Computed values

With r2SCAN+rVV10, we obtain for Al<sub>2</sub>MgSiN<sub>4</sub> [Pmn2<sub>1</sub>] (temperature: 500) a lattice thermal conductivity in its best direction at 500 K by the Boltzmann equation in r2SCAN of 55.01 W/(m K), a mean lattice thermal conductivity with one isotope of each element at 500 K by the Boltzmann equation in r2SCAN of 54.06 W/(m K), a share of the heat-carrying phonons' scattering that is by four-phonon collisions at 500 K by the Boltzmann equation in r2SCAN of 3.8 %, a free path beyond which half of the heat is carried at 500 K by the Boltzmann equation in r2SCAN of 110.0 nm, a lattice thermal conductivity along a at 500 K by the Boltzmann equation in r2SCAN of 52.83 W/(m K) and a lattice thermal conductivity along b at 500 K by the Boltzmann equation in r2SCAN of 50.78 W/(m K).